Computed values

* CGaZr<sub>2</sub> (R3m, no. 160): r2SCAN mass density 6.437 g/cc, average distance from each atom to its closest neighbor 2.468 Å, unit cell dimension a 3.317 Å, lattice parameter c 21.46 Å, average of the 3 shortest interatomic distances from the Zr site 2.296 Å
* ErMg<sub>2</sub> (Fd-3m, no. 227): PBEsol mass density 4.588 g/cc, average distance from each atom to its closest neighbor 3.197 Å, unit cell dimension a 8.550 Å, average of the 16 shortest interatomic distances from the Er site 3.584 Å
* CdNaSb (P4/nmm, no. 129): r2SCAN mass density 5.177 g/cc, average distance from each atom to its closest neighbor 3.036 Å, unit cell dimension a 4.637 Å, lattice parameter c 7.674 Å, average of the 4 shortest interatomic distances from the Cd site 2.957 Å
* Be<sub>2</sub>Pb<sub>3</sub>S<sub>5</sub> (R-3m, no. 166): r2SCAN mass density 6.537 g/cc, average distance from each atom to its closest neighbor 2.649 Å, unit cell dimension a 3.761 Å, lattice parameter c 49.77 Å, average of the 6 shortest interatomic distances from the Be site 2.478 Å
* BeN<sub>2</sub>OPb<sub>3</sub> (P4/mmm, no. 123): r2SCAN mass density 9.390 g/cc, average distance from each atom to its closest neighbor 2.083 Å, unit cell dimension a 3.788 Å, lattice parameter c 8.316 Å, average distance from the Pb site to its first coordination shell 2.644 Å
* AsGa<sub>4</sub>NP<sub>2</sub> (Pmm2, no. 25): r2SCAN mass density 4.891 g/cc, average distance from each atom to its closest neighbor 2.175 Å, unit cell dimension a 3.727 Å, b-axis lattice constant 7.523 Å, lattice parameter c 5.204 Å, average distance from Ga to the nearest atom 2.101 Å
* ordered TlInBr<sub>2.5</sub>Cl<sub>0.5</sub> (P1, no. 1): PBEsol mass density 5.154 g/cc, average distance from each atom to its closest neighbor 2.802 Å, unit cell dimension a 7.719 Å, b-axis lattice constant 7.806 Å, lattice parameter c 7.904 Å, average distance from Cl to the nearest atom 2.565 Å
* NiPSi (F-43m, no. 216): r2SCAN mass density 4.791 g/cc, average distance from each atom to its closest neighbor 2.367 Å, unit cell dimension a 5.465 Å, average of the 4 shortest interatomic distances from the Si site 2.367 Å
* Sn<sub>2</sub>ZnZr (P4/mmm, no. 123): r2SCAN mass density 7.754 g/cc, average distance from each atom to its closest neighbor 3.066 Å, unit cell dimension a 4.500 Å, lattice parameter c 4.166 Å, average of the 12 shortest interatomic distances from the Sn site 3.105 Å
* CaCuZn (Imma, no. 74): r2SCAN mass density 5.104 g/cc, average distance from each atom to its closest neighbor 2.831 Å, unit cell dimension a 5.369 Å, b-axis lattice constant 5.435 Å, lattice parameter c 7.539 Å, average of the 6 shortest interatomic distances from the Cu site 2.695 Å
* Sc2O2S (Immm): r2SCAN mass density 3.261 g/cc, average distance from each atom to its closest neighbor 2.184 Å, unit cell dimension a 3.477 Å, b-axis lattice constant 3.969 Å, lattice parameter c 11.36 Å, average of the 4 shortest interatomic distances from the Sc site 2.105 Å
* HfS<sub>2</sub>Se<sub>2</sub>Te (P-1, no. 2): r2SCAN+D3(BJ) mass density 5.800 g/cc, average distance from each atom to its closest neighbor 2.615 Å, unit cell dimension a 7.121 Å, b-axis lattice constant 7.179 Å, lattice parameter c 7.520 Å, mean interatomic distance between selenium and its 3 nearest neighbouring atoms 2.726 Å